Computed values

At the HSE06 on r2SCAN geometries level, an O atom (bonded to 3 In; 3.42 Å from the defect) at interstitial H (charge +1; as a hydroxyl; nearest metals In at 2.6 Å, In at 2.7 Å, In at 2.8 Å, In at 2.9 Å and In at 3.1 Å) in amorphous InZnO_x (In/Zn = 5/1) (remark: such values missed their lab check; a learned potential made the glass) shows a ¹⁷O quadrupolar coupling constant C_Q of 6.39 MHz.
At the r²SCAN level, H at an interstitial site in amorphous Ga-Sn oxide (Ga:Sn = 1:1 at. ratio) (charge -1, as a hydroxyl whose O is bonded to Ga at 1.80 Å, with the next O 2.24 Å from H) (remark: a learned potential made the glass; this method's wavenumbers just missed their lab check) shows an O-H stretching frequency in the harmonic approximation of 3659 cm-1, a R_O-H of 0.970 Å and a QTAIM charge of H of 0.59 e.
At the transition-state theory on PBEsol level, a single Co adatom at a B step (with a triangular microfacet) of Ru(0001) (remark: the same calculation in r2SCAN+rVV10 missed its lab check on barriers) shows a terrace hopping rate per path at 25 °C of 7.1e+06 s⁻¹, a terrace hopping rate per path at 100 °C of 9.9e+07 s⁻¹, a terrace hopping rate per path at 250 °C of 2e+09 s⁻¹ and a terrace hopping rate per path at 400 °C of 1e+10 s⁻¹.
At the r2SCAN+rVV10 level, tetragonal (P42/nmc) ZrO2:Al with Al at a cation-site fraction of 12.5% and compensating V_O at an O-site fraction of 3.12% (clamped to the polar phase's (111) plane at 0% biaxial strain, in its own lowest orientation, one quasi-random Zr28Al4O62 cell) (remark: not checked against measurements; the tetragonal cell is distorted, and is tetragonal only on average) shows a computed band gap (counting any defect levels) of 4.29 eV.
According to PBE0-D3(BJ)/SMD//B3LYP-D4 with no outer waters and a literature proton hydration energy, the aqueous equilibrium [Zn(C3H4N2)2(H2O)4]²⁺ ⇌ [Zn(C3H4N2)2(OH)(H2O)]⁺ + 2 H2O + H⁺ (ligand, in any protonation state: imidazole) (remark: the same calculation in ωB97M-V/SMD missed its lab check; the method's mean absolute error on like measurements is 4.1 log units) has a pKa (25 °C) of 5.2.
According to HSE06//r2SCAN+rVV10, the removal of one surface atom as H2O(g) on clean (110) surface of rutile-phase GeO2 following HCl adsorption to a coverage of 5.6 molecules/nm² (1.07 nm² cell) (remark: not checked against measurements; an upper bound; sensitive to the slab's thickness) has an energy required for removal at the least strongly held site found, any ligands being taken from the surface of 0.84 eV.
At the rev-vdW-DF2//r2SCAN+rVV10 level, the etch step (*N)2SiF2 + CHF3(g) → (*N)SiF3 + *N(CHF2) (CHF3 breaking the Si-N back bond; once the site has reacted with 1 HF; the site also has a dative bond to *NH2) on β-Si3N4(0001) with 6.0 NH2 and 6.0 NH per nm² (1.50 nm² cell) (remark: r2SCAN+rVV10 missed its lab check on barriers) shows an activation barrier relative to the adsorbed reactants of 2.93 eV, an energy of the transition state with respect to the infinitely separated reactants of 2.49 eV and an activation energy of the reverse reaction of 2.28 eV.
According to harmonic transition-state theory on RPBE//rev-vdW-DF2, the surface reaction between Zn(C2H5)* and PtF6* giving Zn(C2H5)F* and PtF5* on platinum (111) (remark: the path may rise further; only an estimate, as no saddle converged; further bonds break past the saddle) has a log10 of the site-normalized backward rate constant in s⁻¹ at unit coverages, 300 °C of 5.0.
According to r2SCAN ΔSCF, a Zn atom (with a share of the trapped electrons; neighbours O at 1.95, 2.05 and 2.06 Å; nearest metal Ga at 2.46 Å; 4.11 Å from the defect) at interstitial H (charge -1; as a hydroxyl; nearest metals Ga at 2.4 Å, Ga at 2.5 Å, Zn at 2.8 Å, Ga at 2.9 Å and Ga at 3.0 Å) in amorphous GaZnO_x (Ga/Zn = 5/1) (remark: not checked against measurements; a learned potential made the glass; metals trap two of the electrons; includes a lasting rearrangement of the glass; without the cell's charged background, about 0.2 eV higher per unit of positive charge) has a Zn 2p core-level binding energy shift relative to the Zn average in the defect-free film of -0.18 eV.
According to r2SCAN+rVV10, the removal of one surface atom as H2O(g) on originally adsorbate-free amorphous InGaZnO4 following an uptake of 6.0 HBr per nm² (1.16 nm² cell) (remark: not checked against measurements; a rebuilt layer, which a real surface needn't reach; an upper bound; one patch of a glass that a learned potential made) has an energy required for removal at the least strongly held site found, any ligands being taken from the surface of 0.72 eV.
At the r2SCAN+rVV10 on rescaled rev-vdW-DF2 geometries level, substitutional Ga at the Ni site 4.3 Å below the Al-terminated NiAl(100) surface (remark: the same calculation in rev-vdW-DF2 missed its lab check on pure metals; the clean slab may be magnetic; run without spin, though it may be magnetic) shows an energy to replace one nickel atom with gallium, referred to gaseous GaH3 less 3/2 H2 and to ferromagnetic solid nickel of 0.46 eV.
At the r2SCAN+rVV10 level, the band of the O-H stretch of OH bonded to Hf and Si (one mode per cell) at the reacting site before the step O-H* + O-Hf(OMe)3* → (O)2Hf(OMe)2* + MeOH (earlier: Hf(OMe)4 monomer binds at O-H and loses OMe as MeOH) on OH-terminated amorphous SiO2 (4.1 OH nm⁻²) (1.5 nm² cell) (remark: not checked against measurements; one small patch, and a learned potential made the glass) shows a surface-normal component of the infrared intensity per cell of 5.1 km/mol.
According to r²SCAN, an O vacancy with added NH near the interface of orthorhombic HfO2(100) on amorphous SiO2 (0.7 Å into the orthorhombic HfO2 from interface 1) (remark: one site in one model; this method missed its lab check) has a N–H interatomic distance, q = 0 of 1.018 Å, a harmonic wavenumber of the N-H stretching vibration for charge state 0 of 3442 cm-1, an anharmonic N-H stretch vibration wavenumber, q = 0 of 3285 cm-1, a harmonic ν(N-D) at q = 0 of 2515 cm-1 and an anharmonic N-D stretch wavenumber at charge state 0 of 2431 cm-1.
At the r²SCAN level, N in an interstitial position in titanium diboride (TiB2) in P6/mmm, no. 191 (another low site, N next to 2 B and 3 Ti, 1.61 Å from the nearest ideal B site) shows a shortest N-B interatomic distance of 1.54 Å and a shortest N-Ti interatomic distance of 1.92 Å.
According to optB88-vdW on rev-vdW-DF2 geometries, an ordered monolayer of the carboxylic acid C12H24O3 (R-COOH → RCOO* + ½ H2, R = 11-hydroxyundecyl) on (111) face of bare silver (3.97 molecules per nm², 2 per cell) (remark: not checked against measurements) has an average reaction energy per adsorbate (uncoated surface and gas as reference, negative = favourable) of -1.71 eV.
According to transition-state theory on RPBE-D3(0) on r2SCAN+rVV10 geometries, graphene (free-standing) with a six-atom, single-ring hole whose 6 rim atoms each bear one F, plus one S atom (remark: not checked against measurements; the atom probably desorbs more easily than it passes; rough, by a factor of ten or more; no tunnelling) has a log₁₀(k/s⁻¹) for through-sheet barrier crossing from the landing site at 25 °C of -17.0 and a log₁₀(k/s⁻¹) for through-sheet barrier crossing from the landing site at 400 °C of -0.5.
According to HSE06 on r2SCAN+rVV10 geometries, planar-constrained hexagonal h-GaN with 16.7% of the cations replaced by Be and 16.7% by Ge (stress-free, one quasi-random Ga32Be8Ge8N48 cell) (remark: not checked against measurements) has a VBM relative to wurtzite, aligned at the anions of 0.64 eV and a ΔCBM vs. wurtzite, anion alignment of -0.19 eV.
According to r2SCAN+rVV10, a shorted capacitor of polar (Pca21) HfO2 (111) between Ru(0001) electrodes (6 cation planes thick, hcp Ru strained to fit the film, abrupt single-domain model, polarization counted from cubic fluorite, with 1/2 H added for each outermost cation at its top interface, polarized away from the top interface, at the interface that the polarization points away from) (remark: not checked against measurements) has a height of the film's outermost O atom relative to its last cation plane of 1.09 Å.
At the r²SCAN level, a Si vacancy near the interface of Al2O3 on the (0001) face of 4H-SiC (1.4 Å into the 4H-SiC from interface 2, the C face, (000-1), of 4H-SiC against Al2O3, at a site bonded to 4 C, Fermi level at the VBM of 4H-SiC, against Si) (remark: one site in one model; the defect moves or rebonds away from this site; not checked against measurements) shows an E_f (q = +1) of 1.58 eV and an E_f (q = 0) of 3.82 eV.
At the level of a mean-field microkinetic model on rev-vdW-DF2 (worse than guessing on published processes), thermal atomic layer deposition of Co on Co(0001) from Co(CO)3(NO) and O3, with Co(CO)3(NO) dosed first (doses: 10 Pa for 2 s then 100 Pa for 10 s, with 5 s purges) (remark: this model missed its lab check; the growth of metal is probably false, as such processes give oxides; may miss an oxide, with no Hubbard U; the model has no sink for the precursor's carbon, so any that stays limits growth; unlimited, CVD-like growth from an endless supply of gas, with solid CoN (which is unstable to its elements at 300 °C, and so stands for an impure film) favoured) shows a net growth per cycle (GPC) of Co at 300 °C of 23 atoms/nm² and a net growth per cycle (GPC) of Co at 400 °C of 1700 atoms/nm².
At the rev-vdW-DF2 level, a single Ag_Ni substitutional defect in the first atomic layer of ferromagnetic Ni(100) (remark: this method missed its lab check on pure metals) shows an Ag-for-Ni substitutional energy E_subst (reference states: pure solid Ag, pure ferromagnetic solid Ni) of -0.18 eV and an E_seg (vs. equivalent site 5.2 Å deep, negative when this site is preferred) of -1.28 eV.
At the ωB97M-V/C-PCM//B3LYP-D4 level, the two-HF pathway for Si–O cleavage in the Si(OSiH3)(OH)2-OH model of SiO2 in aqueous solution (3 further explicit waters, etchant at 1 mol/L, its parts already together, associative path) (remark: this method missed its lab check) shows a TS3 free energy vs. free reactants (H transfer with Si-O bond rupture, 25 °C) of 30.3 kJ mol⁻¹ and a relative Gibbs energy of the post-reaction complex (25 °C, separated reactants as zero) of -0.1 kJ mol⁻¹.
At the rev-vdW-DF2//r2SCAN+rVV10 level, HNMe2 adsorbed on 4H-SiC(000-1), with one H on each top C atom (coverage 1.02 per nm², intact) (remark: not checked against measurements) shows an E_slab+ads − E_slab − E_ads,free of -0.29 eV.
According to r²SCAN, solute Ag atoms in tantalum(III) nitride (TaN) in P-62m, no. 189 (rich limits set by the pure elements or spontaneous vacancies, ignoring other compounds) (remark: this method missed its lab check; may not be converged with the cell's size; this route is in doubt) has an equilibrium activation energy for diffusion by the Ta vacancy mechanism, relative to its most stable site (Ta-rich limit) of 6.88 eV and an equilibrium E_a for Ta-vacancy-assisted diffusion from the ground-state site, N-rich of 4.18 eV.